DFT results

| compound | symmetry | system | theory | result |
|---|---|---|---|---|
| Ag3AsO4 (trisilver arsenate) | No. 218 | Hg atom occupying an Ag lattice site, with 16.7% mercury | HSE06 | density of states within about 0.4 eV of the Fermi energy 0.104 states/eV per atom |
| TaFeIrAl | No. 119 | Zn atom occupying an Al lattice site, sublattice concentration 1/8 | GGA-PBEsol | density of states within about 0.4 eV of the Fermi energy 0.417 states/eV per atom; total spin magnetic moment of the cell 0.000 Bohr magnetons; highest spin moment of any atom 1.293 Bohr magnetons |
| Sr2Rh4Ga3Sn | P-4m2 | - | optB88-vdW | density of states within about 0.4 eV of the Fermi energy 0.465 states/eV per atom |
| AuCu3 | No. 47 | Pd atom occupying an Au lattice site, sublattice concentration 1/8 | HSE06 | density of states within about 0.4 eV of the Fermi energy 0.230 states/eV per atom |